Bis(N,N'-diisopropylacetamidinato)manganese adsorbed on methylated amorphous SiO2 as a model for SiOCH, with 2.8 Si–CH3 nm⁻² and 1.4 OH nm⁻² (1.45 nm² surface unit cell) was studied in r2SCAN+rVV10 (remark: one patch of a glass that a learned potential made; the slab may have a lower form), where its closest N···H contact, N of the molecule to H of the surface equals 1.75 Å and its net QTAIM (Bader) charge of the adsorbed species equals 0.07 e.